Calculated properties

## HfI$_{4}$/α-Al$_{2}$O$_{3}$(0001) (clean surface), coverage 0.73 per nm², reacted: split into HfI3 (on Al and O) and I (on Al), 1 Hf-I bond opened
r2SCAN+rVV10 results
remark: not checked against measurements; other products may be lower
reactive adsorption energy from the gas (negative if exothermic): -5.23 eV